Simulation summary

crystal & symmetry & case & method & remark & heat of formation [eV/atom] \\
\hline
Hf2VTe6 & C2/m & sheet, 1 layer & r2SCAN & doubtful: it includes the strain energy of another functional's geometry & -0.77 \\
Sr3Zn6Al3Si2Ge & C2 & - & vdW-DF2 & doubtful: it includes the strain energy of another functional's geometry & -0.30 \\
Hf4C2AsSe & P-6m2 & - & rVV10 & doubtful: it includes the strain energy of another functional's geometry & -1.01 \\
InAl4PSb4 & I-4, No. 82 & - & PBEsol & - & -0.17 \\